DFT results

(100) monoclinic TiVGe2Si2 surface in C2, 6.3 Å thick
functional: revPBE
electronic density of states near the Fermi level (within about 0.2 eV): 0.679 states/eV per atom

(001) rock salt GdN surface, 12.2 Å thick
functional: DFT (PBEsol)
net magnetic moment μ: 3.50 μB per atom

WS2, sheet, under +1.2% of biaxial strain in its plane
functional: HSEsol
E_vac − E_CBM: 3.88 eV

(100) gamma''-Ni3Nb surface, 7.3 Å thick
functional: DFT (PBEsol)
electronic density of states near the Fermi level (within about 0.2 eV): 1.055 states/eV per atom

monoclinic Mg2AlIn in P2/m, Zn on the Al site, 1 out of 8
functional: DFT (LDA)
electronic density of states near the Fermi level (within about 0.4 eV): 0.395 states/eV per atom

monoclinic InGa2AlO6 in Cm, neutral In antisite on the Ga site (6-fold site), 30-atom simulation cell, with respect to the elemental phases
functional: PW91
remark: doubtful: it includes the strain energy of another functional's geometry
energy of formation: 0.67 eV

Co4SiGe in P21/m
functional: DFT (PBEsol)
electronic density of states near the Fermi level (within about 0.4 eV): 1.026 states/eV per atom
spin polarization P close to the Fermi level: -8.59 %
largest local spin magnetic moment μ_spin: 0.371 Bohr magnetons

(100) orthorhombic Pd2GeSi surface in Pmn2_1, 3.4 Å thick
functional: DFT (r2SCAN)
vacuum work function: 4.81 eV

cubic Ru3Ir in Pm-3m
functional: DFT (PBE)
electronic density of states near the Fermi level (within about 0.4 eV): 1.029 states/eV per atom
Drude plasma energy ħω_p averaged over directions: 9.411 eV
direction-averaged resistivity scaling figure of merit (ρ0λ): 4.229 10⁻¹⁶ Ω m²
ΔH_mix from the Fm-3m end members Ir and Ru: -65.08 meV/atom

(100) orthorhombic LiSiNO surface in Pca2_1, 10.5 Å thick
functional: DFT (r2SCAN)
ionisation energy: 6.18 eV

Bi2O2Se in I4/mmm, (101) surface, 11.1 Å film
functional: PBE+D3(BJ)
ionisation energy: 4.59 eV
measured: Bi2O2Se (I4/mmm): ionisation energy 5.1 eV (n-type, valence band level)

(010) orthorhombic CoCuAl2 surface in Cmmm, 9.8 Å thick
functional: MACE-MPA-0 (machine-learned potential)
surface energy σ: 1.70 J/m2

(100) orthorhombic CoFe surface in Cmmm, 5.6 Å thick
functional: DFT (PBEsol)
vacuum work function: 4.25 eV

monoclinic Na6Mn2C2AsPO14 in Pm
functional: DFT (PBE)
net magnetic moment μ: 0.38 μB per atom

(11-20) rhombohedral Ti3HfCN3 surface in R3m, 7.7 Å thick
functional: DFT (r2SCAN)
electronic density of states near the Fermi level (within about 0.2 eV): 0.373 states/eV per atom

trigonal HfTiTaN3 in P3m1
functional: PET-OMAD-S (machine-learned potential)
enthalpy of formation: -1.67 eV/atom